Within r2SCAN+rVV10, a neutral Mo-site vacancy in alpha-MoTe2 (Mo-rich) is found to have a formation energy E_f of 3.84 eV.
Within DFT-r2SCAN, a neutral Sb-site vacancy in RhSbS (P213) (Sb-rich) is found to have a formation energy E_f of 3.99 eV.
A neutral Pb-site vacancy in Zr5AlPb2 (I4/mcm) (Pb-rich) was studied in DFT-r2SCAN, where its formation energy E_f equals 3.21 eV.
Within r2SCAN+U, a neutral O-site vacancy in Y2VO5 (C2/c) (Wyckoff position 8f (0.19, 0.16, 0.67), in the O-rich limit) is found to have a formation energy E_f of 5.24 eV.
Within DFT-r2SCAN, a neutral Ag-site vacancy in Ag2OF2 (C2/m) (4i, frac. coords. 0.17 0 0.86, μ_Ag at the Ag-rich limit) is found to have a formation energy E_f of 0.76 eV.
A neutral Ta vacancy in AlB2-type TaB2 (P6/mmm) (Ta-rich) was studied in DFT-r2SCAN, where its formation energy E_f equals 0.08 eV.
Within DFT-r2SCAN, a neutral Ga vacancy in GaMo4Se8 (F-43m) (Ga-rich) is found to have a formation energy E_f of 2.69 eV.
A neutral Se-site vacancy in CuInSeS (I212121) (Se-rich) was studied in DFT-r2SCAN, where its formation energy E_f equals 2.09 eV.
A neutral O vacancy in Sr7Nb6O21 (R-3) (site 18f at 0.0 0.44 0.14, O-rich) was studied in DFT-r2SCAN, where its formation energy E_f equals 5.89 eV.
Within r2SCAN+rVV10, a neutral Te-site vacancy in Cu3Ga3Te4Se2 (C2) (4c position, (x, y, z) = (0.08, 0.75, 0.09), tellurium-rich environment) is found to have a formation energy E_f of 2.57 eV.
Within r2SCAN+rVV10, a neutral Ba-site vacancy in Ba3Zn2As4 (C2/m) (Wyckoff 2a, (x, y, z) = (0, 0, 0), Ba-rich chemical potentials) is found to have a formation energy E_f of 3.78 eV.
A neutral O-site vacancy in La6BO6N3 (Cmcm) (Wyckoff position 8f (0, 0.12, 0.61), in the O-rich limit) was studied in DFT-r2SCAN, where its formation energy E_f equals 5.66 eV.